Computed values

A surface Co atom (bonded to 9 Co, and to Al of the adsorbate; level with the adsorbate-free surface's top heavy atom; one of 3 alike) beside reacted AlHMe2 (split into CH3Al (on Co), H (on Co) and CH3 (on Co)) on pristine Co(0001) (at a coverage of 1.19/nm²) was studied in r²SCAN on r²SCAN+rVV10 geometries (remark: other products may be lower), where its Bader charge of Co (ground state) equals -0.41 e, its Bader charge of Co (with the core hole, counting its charge) equals -0.40 e, its local spin moment of Co (ground state) equals 1.69 μB and its local spin moment of Co (with the core hole) equals 0.39 μB.